First-principles data

| formula | method | remark | enthalpy of reaction at 298 K [kJ mol⁻¹] |
|---|---|---|---|
| vapor-phase protolysis RhCp(CO)2 + CH<sub>3</sub>SH → Rh(CH<sub>3</sub>S)(CO)<sub>2</sub> + C5H6 | PW6B95-D3(BJ)//ωB97X-D3(BJ) | the same calculation in ωB97M-V missed its lab check on transition metals' reaction enthalpies | 102.5 |
| protolytic elimination of HCl from BCl(NH<sub>2</sub>)<sub>2</sub> + NH<sub>3</sub> to form B(NH<sub>2</sub>)<sub>3</sub> in the gas phase | CCSD(T)//ωB97X-D3(BJ) | - | 15.7 |